First-principles data

orthorhombic Au2BiSn in Pmmn; LDA (remark: doubtful: it includes the strain energy of another functional's geometry); total energy with respect to the Cm structure -2.50 meV atom⁻¹